Calculated properties

1. bare Cu(111), Br atom (bonded to 3 Cu of the surface) of reacted BBr3 (split into BBr2 (on Cu) and Br (on Cu)), coverage 1.14 per nm²: r2SCAN ΔSCF on r2SCAN+rVV10 geometries (remark: not checked against measurements; other products may be lower) chemical shift of the bromine 3d5/2 binding energy relative to bromine bonded to boron in BBr<sub>3</sub> vapour, corrected by adding the work function of the adsorbate-free surface -3.18 eV, Br 3d5/2 CLS in the initial-state approximation, relative to Br bonded to B in gas-phase BBr<sub>3</sub>, after addition of the adsorbate-free slab's work function -0.11 eV, Br 3d5/2 BE shift due to final-state effects, referenced to Br bound to B in BBr<sub>3</sub> vapor (WF of the adsorbate-free surface added to the BE) -3.07 eV
2. gas-phase dissociative ionization e⁻ + BCl(NMe3) → B(NMe3)⁺ + Cl + 2 e⁻: r2SCAN-D4//ωB97X-D3(BJ) (remark: not checked against measurements) thermodynamic threshold energy at 0 K 10.22 eV
3. amorphous TiO2 with 4.1 OH per nm², reaction O-H* + Mo(cht)(CO)3 → O-Mo(CO)3(cht·H)* (Mo(cht)(CO)3 = tricarbonyl(cycloheptatriene)molybdenum), 1.46 nm² cell: ωB97M-V//r2SCAN+rVV10 (remark: r2SCAN+rVV10 missed its lab check on barriers; one patch of a glass that a learned potential made) activation barrier from the adsorbed state 1.12 eV, saddle-point energy relative to the isolated reactants 0.02 eV
4. Ru(0001) (clean surface), Hf atom (bonded to 4 I, and to 3 Ru of the surface) of intact adsorbed HfI4, θ = 0.99 nm⁻²: PBEsol ΔSCF on r2SCAN+rVV10 geometries (remark: not checked against measurements; partly dissociated, with a bond stretched by over 18%; less sure for a transition metal in a compound) shift in Hf 4f7/2 core ionisation energy (binding energy plus adsorbate-free surface work function) relative to hafnium attached to 4 I in HfI<sub>4</sub> gas -2.78 eV
5. amorphous indium gallium oxide with an atomic In:Ga ratio of 1:1, O atom (bonded to 2 In and 2 Ga; 3.68 Å from the defect) at interstitial H (charge +1; as a hydroxyl; nearest metals Ga at 2.4 Å, Ga at 2.5 Å, In at 2.5 Å, In at 2.6 Å and Ga at 3.1 Å): HSE06 on r2SCAN geometries (remark: such values missed their lab check; a learned potential made the glass; the sign means little, as η is near 1) ¹⁷O C_Q 2.54 MHz
6. reaction [In(H<sub>2</sub>O)<sub>6</sub>]³⁺ + C<sub>2</sub>H<sub>4</sub>N<sub>4</sub> ⇌ [In(C<sub>2</sub>H<sub>4</sub>N<sub>4</sub>)(H<sub>2</sub>O)<sub>5</sub>]³⁺ + H<sub>2</sub>O in aqueous solution, ligand, in any protonation state: 3-amino-1,2,4-triazole: r2SCAN-D4/SMD//B3LYP-D4 with 12 explicit outer waters (remark: the same calculation in ωB97M-V/SMD missed its lab check; the method's mean absolute error on like measurements is 1.9 log units) log₁₀ K<sub>bind</sub> (25 °C) 3.3
7. α-cristobalite SiO<sub>2</sub>(101) slab with single (Q3) silanols at a coverage of 4.9 nm⁻², N atom (in C6H18N3Sn; bonded to 2 C and Sn) of the adsorbed product of the step O-H* + Sn(NMe2)4 → O-Sn(NMe2)3* + HNMe2, θ = 0.61 nm⁻²: PBEsol ΔSCF on r2SCAN+rVV10 geometries (remark: not checked against measurements; the product may have lower forms) N 1s binding energy shift with respect to N bound to 2 C and one Sn in gas-phase TDMASn 0.78 eV
8. O vacancy holding two H in amorphous In-Ga-Zn oxide (In:Ga:Zn = 1:1:2): r2SCAN meta-GGA (remark: a learned potential made the glass; not checked against measurements; the RPA puts such levels lower in energy) σ of ε(+2/0) over sites 0.19 eV, SD of the (+2/0) CTL over sites, with any downhill hop taken in both charge states 0.23 eV
9. gas-phase reaction AsCl2(OEt) → AsCl2 + OEt: CCSD(T)//PBE0-D3(BJ) (remark: not checked against measurements) ΔH<sub>diss</sub>(298 K) of the bond 315.1 kJ mol⁻¹
10. silicon [#227], Ar interstitial at an extrinsic (111) SF, q = 0: r2SCAN (VASP) Ar Bader charge (most energetically favorable site at or next to the fault plane) -0.2 e, d<sub>min</sub>(Ar–Si) at the lowest-energy site in or beside the fault 2.663 Å, net atomic charge of Ar from Bader analysis, far from the fault -0.2 e, d<sub>min</sub>(Ar–Si) far from the fault 2.544 Å, V<sub>rel</sub> (far from the fault) 25.0 Å3
11. gas-phase dissociation GaCl3(PMe3)⁻ → GaCl2(PMe3)⁻ + Cl: ωB97M-V//ωB97X-D3(BJ) (remark: not checked against measurements) dissociation energy at 0 K 2.84 eV
12. ferroelectric lithium tantalate, Sn<sub>Ta</sub> center: HSE06 hybrid DFT (remark: the host's gap is unsure; not checked against measurements) (+3/-1) thermodynamic transition level above the valence band edge 1.06 eV, (+3/-1) thermodynamic transition level below the conduction band edge 4.43 eV